Compound & Case & Method & Remark & Result \\
\hline
conversion of the ring species cyclo[C(CH$_{2}$CH$_{3}$)CH$_{2}$CH$_{2}$CH$_{2}$CH]* to cyclo[C(CH$_{2}$CH$_{3}$)CH$_{2}$CH$_{2}$CHCH]* with release of H* onto Mo(110) & - & rev-vdW-DF2 & this method missed its lab check & forward activation barrier from the adsorbed reactant 0.34 eV; transition-state energy referenced to the vapour-phase reactant -1.37 eV \\
conversion of the ring species cyclo[C(CHC)CCHCHCH]* to cyclo[C(CHC)CCCHCH]* with release of H* onto Ru(0001) & - & r²SCAN+rVV10//rev-vdW-DF2 & the same calculation in rev-vdW-DF2 missed its lab check & forward activation barrier from the adsorbed reactant 0.57 eV \\
elementary step CH$_{3}$CHCH$_{2}$* → CH$_{2}$CHCH$_{2}$* + H* on CH$_{3}$C-covered Rh(111) with 4.0 preadsorbed CH$_{3}$C per nm² & supercell area of 1.01 nm² & rev-vdW-DF2 & this method missed its lab check on clean surfaces' barriers & forward activation barrier from the adsorbed reactant 0.39 eV; reverse reaction barrier with respect to separately adsorbed products 0.86 eV; ΔΔE_TS (covered − clean, each vs. gas phase) 0.25 eV \\